- (110)-oriented TiO2/HfO2 superlattice in the rutile structure, cation planes per layer: 1 and 1 alternating, stress: 0, space group: Pm, axes: ideal rutile cell, a ≤ b: r2SCAN+rVV10 (remark: this method missed its lab check; the cell is polar, so this may be a frozen ferroelectric's response; undoped rutile TiO2 comes out much too soft) soft-mode wavenumber along a 193 1/cm, polar soft-mode frequency ω_SM along b 193 1/cm, soft-mode frequency ω_s in the c direction 66 1/cm, fraction of the a-axis ionic permittivity due to the soft mode 0.48, Δε_soft/ε_ion along b 0.48, soft-mode fraction of the ionic dielectric constant along c 0.49
- perovskite CaTiO3 with 5 Sn for Ti in 8 formula units, one quasi-random cell, stress-free, space group P1, pseudocubic axes a ≤ b ≤ c: r2SCAN+rVV10 (remark: this method missed its lab check) soft-mode wavenumber along a 127 1/cm, polar soft-mode frequency ω_SM along b 223 1/cm, soft-mode frequency ω_s in the c direction 221 1/cm, fraction of the a-axis ionic permittivity due to the soft mode 0.13, Δε_soft/ε_ion along b 0.06, soft-mode fraction of the ionic dielectric constant along c 0.08
- perovskite-type LaScO3, (111) epilayer with -2% biaxial strain, sp. gr. P21/c, pseudocubic a ≤ b ≤ c: PBEsol (remark: the same calculation in r2SCAN+rVV10 missed its lab check; r2SCAN+rVV10 missed a lab check of how strain shifts anatase's soft mode) soft-mode wavenumber along a 145 1/cm, polar soft-mode frequency ω_SM along b 168 1/cm, soft-mode frequency ω_s in the c direction 168 1/cm, fraction of the a-axis ionic permittivity due to the soft mode 0.55, Δε_soft/ε_ion along b 0.25, soft-mode fraction of the ionic dielectric constant along c 0.25
- rutile TiO2 with 1 Sn for Ti in 8 formula units, (110) film at -2% biaxial strain, space group C2/m, the ideal rutile cell's axes a ≤ b: PBEsol (remark: the same calculation in r2SCAN+rVV10 missed its lab check; r2SCAN+rVV10 missed a lab check of how strain shifts anatase's soft mode; undoped rutile TiO2 comes out much too soft) soft-mode wavenumber along a 87 1/cm, polar soft-mode frequency ω_SM along b 87 1/cm, soft-mode frequency ω_s in the c direction 175 1/cm, fraction of the a-axis ionic permittivity due to the soft mode 0.15, Δε_soft/ε_ion along b 0.15, soft-mode fraction of the ionic dielectric constant along c 0.12